First-principles data

Compound	Symmetry	System	Theory	Energy to give off solid Hg [eV per Hg atom]	Mass that the first step gives off as Hg [%]
mercury aluminum bromide Hg2AlBr4	P-1	species: Hg	r²SCAN+D4	0.02	13.4